Calculated properties

| crystal | symmetry | theory | result |
|---|---|---|---|
| Ca2La | Cmcm | r2SCAN | single-crystal elastic constant C11 39.2 GPa; single-crystal elastic constant C12 15.2 GPa; single-crystal elastic constant C13 6.6 GPa; single-crystal elastic constant C22 36.8 GPa; single-crystal elastic constant C23 8.9 GPa; single-crystal elastic constant C33 39.9 GPa |
| Sr3Zn9Al2 | Immm | r2SCAN | single-crystal elastic constant C44 34.2 GPa; single-crystal elastic constant C55 35.7 GPa; single-crystal elastic constant C66 38.5 GPa |